| formula | space group | functional | field gradient Vzz at Ga [10²¹ V/m²] | asymmetry η of the gradient at Ga | quadrupole resonance frequency of ⁶⁹Ga [MHz] | quadrupole coupling of ⁶⁹Ga [MHz] |
|---|---|---|---|---|---|---|
| Ba4ZnGaN4 | Cmmm | r2SCAN meta-GGA | -23.68 | 0.09 | 49.01 | 97.89 |